amorphous 1:2:1 indium-gallium-zinc oxide, In atom (bonded to 5 O; 3.08 Å from the defect) at an O vacancy (charge +2; the missing O was bonded to 1 In, 1 Ga and 1 Zn; nearest metals Ga at 1.9 Å, Zn at 2.1 Å, In at 3.0 Å, In at 3.1 Å and In at 3.4 Å) by DFT-r2SCAN (remark: not checked against measurements; a learned potential made the glass; the structure isn't a minimum in HSE06; includes a lasting rearrangement of the glass; without the cell's charged background, about 0.2 eV higher per unit of positive charge; with the core hole its sign may differ) → initial-state indium 1s core-electron binding energy minus its mean value in the film without defects 0.46 eV, In 1s binding energy shift without final-state effects, relative to the same atom in the absence of the defect 0.60 eV
amorphous ternary oxide containing indium and gallium in a mole ratio of 1 to 1, In atom (bonded to 7 O; to 6 O without the defect; 3.60 Å from the defect) at interstitial H (charge -1; as a hydroxyl; nearest metals In at 2.4 Å, Ga at 2.6 Å, In at 2.8 Å, Ga at 3.1 Å and Ga at 3.3 Å) by DFT-r2SCAN (remark: not checked against measurements; a learned potential made the glass; metals trap two of the electrons, and in HSE06 such forms are almost never as stable as charge +1; without the cell's charged background, about 0.2 eV higher per unit of positive charge; with the core hole its sign may differ) → initial-state indium 1s core-electron binding energy minus its mean value in the film without defects -0.05 eV, In 1s binding energy shift without final-state effects, relative to the same atom in the absence of the defect 0.03 eV
amorphous ternary oxide containing indium and zinc in a mole ratio of 5 to 1, In atom (bonded to 5 O; 2.87 Å from the defect) at interstitial H (charge +1; as a hydroxyl; nearest metals In at 2.6 Å, In at 2.7 Å, In at 2.8 Å, In at 2.9 Å and In at 3.0 Å) by DFT-r2SCAN (remark: not checked against measurements; a learned potential made the glass; without the cell's charged background, about 0.2 eV higher per unit of positive charge; with the core hole its sign may differ) → initial-state indium 1s core-electron binding energy minus its mean value in the film without defects -0.14 eV, In 1s binding energy shift without final-state effects, relative to the same atom in the absence of the defect -0.03 eV
amorphous 2:1:1 indium-gallium-zinc oxide, In atom (bonded to 5 O and 1 H; to 6 O without the defect; 2.14 Å from the defect) at an O vacancy holding one H (charge +1; as H on metal; the missing O was bonded to 1 In and 2 Ga; nearest metals Ga at 1.7 Å, Ga at 2.2 Å, In at 2.3 Å, In at 3.0 Å and Zn at 3.4 Å) by DFT-r2SCAN (remark: not checked against measurements; a learned potential made the glass; without the cell's charged background, about 0.2 eV higher per unit of positive charge; with the core hole its sign may differ) → initial-state indium 1s core-electron binding energy minus its mean value in the film without defects 0.38 eV, In 1s binding energy shift without final-state effects, relative to the same atom in the absence of the defect 0.30 eV